Simulation summary

Crystal	System	Theory	Remark	Result
ZB gallium monoarsenide	zinc in an interstitial position	HSE	a lower state may be missing; this method missed its lab check on levels	zero phonon line (hole capture at charge +1) 0.97 eV; relaxation energy (hole capture at charge +1) 0.11 eV; emission peak if radiative (hole capture at charge +1) 0.86 eV; emission width at 300 K (hole capture at charge +1) 0.18 eV
alpha-quartz silicon(IV) oxide	silicon-site carbon	HSE	a charge may not be stable	zero phonon line (electron capture at charge +1) 6.94 eV; relaxation energy (electron capture at charge +1) 2.94 eV; mean phonon energy (electron capture at charge +1) 63 meV; lower bound on the Huang Rhys factor (electron capture at charge +1) 46.6; classical barrier to nonradiative capture (electron capture at charge +1) 1.37 eV; emission peak if radiative (electron capture at charge +1) 4.01 eV